{"formula": "the reaction CH3C(C)CH* → CH3CC* + CH* on Al/Co-terminated CoAl(110)", "xc": "optB88-vdW//rev-vdW-DF2", "remark": "not checked against measurements", "reaction energy (each species adsorbed separately) [eV]": -0.38}
{"formula": "NaTaO3 perovskite", "case": "(001) film at -3% biaxial strain, space group Pna21, pseudocubic axes a ≤ b, single domain at 0 K and fixed strain", "xc": "GGA-PBEsol", "remark": "the same calculation in r2SCAN+rVV10 missed its lab check; seems to include a switch that may be irreversible; the cell is polar, so this may be a frozen ferroelectric's response; r2SCAN+rVV10 missed a lab check of how strain shifts anatase's soft mode; the soft mode is very sensitive to the pseudopotentials", "polarization induced by 1 MV/cm (normal to the film, in the softer sense) [μC/cm²]": 43.36, "energy density stored at 1 MV/cm (normal to the film, in the softer sense) [J/cm³]": 2.85}
{"formula": "gas-phase dissociation YEtCl2 → YCl2 + C2H5", "xc": "r2SCAN-D4//ωB97X-D3(BJ)", "remark": "not checked against measurements", "bond dissociation energy at 0 K [eV]": 2.63}
{"formula": "gas-phase ion-pair formation e⁻ + n-C3F7OCH3 → C2F5⁻ + CH3OCF2⁺ + e⁻", "case": "parent molecule: heptafluoropropyl methyl ether", "xc": "r2SCAN-D4//ωB97X-D3(BJ)", "remark": "not checked against measurements", "thermochemical threshold energy at 0 K [eV]": 9.23}